Calculated properties

At the DFT-r2SCAN level, a (02-21)-oriented surface of Ni$_2$Ga$_2$Al (P-3m1) (spin-unpolarized) shows a surface energy σ of 1.73 J m⁻².
According to DFT-r2SCAN, the (112) surface of Li2InAl (Pmma) has a surface energy σ of 0.67 J m⁻².